First-principles data

Mg14AlCrO16 (space group Pmmm) / r2SCAN+U / main component V_zz of the EFG tensor at Al -4.81 ×10²¹ V/m² / Al quadrupolar asymmetry parameter η_Q 0.43 / magnitude of the Al quadrupole coupling constant 17.1 MHz / highest ν_NQR(Al) 4.95 MHz / main component V_zz of the EFG tensor at Cr 7.83 ×10²¹ V/m² / Cr quadrupolar asymmetry parameter η_Q 0.45
Ba4SiAs4 (space group P42/nmc) / r2SCAN+rVV10 / heat of formation -1.21 eV per atom
Rb2Cd2O3 (space group P21/c) / HSE06 hybrid DFT / calculated minimum direct band gap 1.95 eV / calculated fundamental gap including spin–orbit effects 1.95 eV
ZrTaNb4 (space group C2/m) / r2SCAN meta-GGA / ħω_p (intraband, unscreened) 6.25 eV / minimum Drude plasma frequency over polarization directions 5.25 eV / lowest plasmon energy ħω_pl 10.04 eV / Q_LSP (−ε′/ε″) at 633 nm 0.34 / percentage of solar radiation absorbed by an opaque slab 31 % / visible light transmission (VLT) through a 10 nm film 27 %
Sr5Au2Zn (space group I4/mcm) / r2SCAN meta-GGA / K_0 27 GPa
Nb2Rh2In (space group P4/mbm) / r2SCAN meta-GGA (remark: metallic, and in good metals electrons carry most of the heat) / Pugh ratio (K/G) 3.10 / longitudinal elastic wave velocity (v_l) 5.30 km/s / shear sound velocity 2.51 km/s / mean sound speed 2.83 km/s / T_D 327 K / κ_ph,min 0.86 W/(m K)
ordered RhGa0.2Al0.8 (space group P4/mmm) / r2SCAN meta-GGA / K_0 216 GPa
ScMoGa (space group Imma) / r2SCAN meta-GGA / Fermi-level DOS projected onto Sc 3d orbitals (per eV per Sc atom) 0.76 / Fermi-level DOS projected onto Mo 4d orbitals (per eV per Mo atom) 0.85 / Fermi-level DOS projected onto Ga 4s orbitals (per eV per Ga atom) 0.014 / Fermi-level DOS projected onto Ga 4p orbitals (per eV per Ga atom) 0.15